DFT results

* CuPt-ordered Ga2PAs (space group R3m), at 1.5 GPa: PBEsol (remark: without LO-TO splitting) highest optical phonon frequency at Γ 359 cm-1
* tetragonal VAg5Zn4 (space group P4/mmm, no. 123): PET-OMat-S (machine-learned potential) (remark: without LO-TO splitting) highest optical phonon frequency at Γ 209 cm-1
* monoclinic Sc5TiRu8In2 (space group P2/m, no. 10): MACE-MPA-0 (machine-learned potential) (remark: without LO-TO splitting) highest optical phonon frequency at Γ 242 cm-1
* rhombohedral Sc2AsSb (space group R-3m, no. 166): PBEsol (remark: without LO-TO splitting) highest optical phonon frequency at Γ 255 cm-1
* tetragonal Lu2Pt5Si2 (space group P4/mmm, no. 123): PET-OMat-S (machine-learned potential) (remark: without LO-TO splitting) highest optical phonon frequency at Γ 490 cm-1
* orthorhombic SnSi5Ge6 (space group C222, no. 21): PET-OMat-S (machine-learned potential) (remark: without LO-TO splitting) highest optical phonon frequency at Γ 387 cm-1
* triclinic Ag2CuAsO4 (space group P1, no. 1): MACE-MPA-0 (machine-learned potential) (remark: without LO-TO splitting) highest optical phonon frequency at Γ 725 cm-1
* Ti4FeRh (space group P4/mmm): PET-OMat-S (machine-learned potential) (remark: without LO-TO splitting) highest optical phonon frequency at Γ 348 cm-1
* tetragonal NiMo7 (space group P4/mmm, no. 123): MACE-MPA-0 (machine-learned potential) (remark: without LO-TO splitting) highest optical phonon frequency at Γ 222 cm-1
* tetragonal LiNiGa6 (space group P4/mmm, no. 123): HSE06 (remark: without LO-TO splitting) highest optical phonon frequency at Γ 247 cm-1
* hexagonal Mn5Ni (space group P-62m, no. 189): SevenNet-l3i5 (machine-learned potential) (remark: without LO-TO splitting) highest optical phonon frequency at Γ 304 cm-1
* trigonal Sc3As2Se (space group P-3m1, no. 164): PBEsol (remark: without LO-TO splitting) highest optical phonon frequency at Γ 264 cm-1
* monoclinic InSbS2 (space group C2/m, no. 12): SOGGA (remark: without LO-TO splitting) highest optical phonon frequency at Γ 324 cm-1
* CaAlBr6 (space group Fm-3m): PET-MAD-S 1.6 (machine-learned potential) (remark: without LO-TO splitting) highest optical phonon frequency at Γ 245 cm-1
* CoPt3Al2 (space group P4mm): MACE-MPA-0 (machine-learned potential) (remark: without LO-TO splitting) highest optical phonon frequency at Γ 267 cm-1
* tetragonal IrCu3Al4 (space group P4/mmm, no. 123): MACE-MPA-0 (machine-learned potential) (remark: without LO-TO splitting) highest optical phonon frequency at Γ 356 cm-1